DFT results

PrMg3 (space group Fm-3m) / r²SCAN / λ_dip (reflectance): 420 nm / reflectance at the dip minimum: 45 %
Ca2GeN2 (space group Cmce) / r²SCAN / λ_dip (reflectance): 610 nm / reflectance at the dip minimum: 18 %